## Na3BiO4 in P2/c
DFT-PBE results
formation energy: -1.4 eV/atom
expt.: formation enthalpy -288 kcal/mol (298 K)

## VFe₂B in Fm3̄m, no. 225
DFT-PBE results
density: 7.47 g/cm³
energy above competing phases: 254 meV/atom
cohesive energy: 5.55 eV/atom
states at Fermi level: 0.08 per eV per atom

## EuGaBS₄ in I222, no. 23
DFT-r2SCAN results
density: 4.07 g/cm³
energy above competing phases: 39 meV/atom
cohesive energy: 4.46 eV/atom

## In₄SiS₄ in P4̄2₁c, no. 114
DFT-PBE results
formation energy: -0.4 eV/atom